Simulation summary

Li5Ag (C2/m) by r2SCAN => formation energy from the elements -0.07 eV/atom
Mg4Te3S (Pmm2) by HSE06 => ε_inf 4.73, minimum optical phonon frequency at q = 0 50 cm^-1, maximum zone-center phonon frequency with LO-TO splitting 351 cm^-1